Computed values

PBEsol0 run on Al2InSb3 [Cmc21] finished: E_mix (ref. InSb and AlSb, both P63mc) = -1.525 meV atom⁻¹